Br6 K2 V1, (111)-oriented film, approximately 12 Å thick, indexed in the ordered unit cell, with Ag on the outermost K sites; HSE06 hybrid DFT (remark: doubtful); calculated band gap: 1.44 eV
Hg1 I4 Sn1 Tl2 [C2/m, monoclinic], neutral tin-on-iodine antisite (4-fold site), 24-atom simulation cell, with respect to the elemental phases; DFT (PBEsol) (remark: doubtful); defect formation energy: 2.71 eV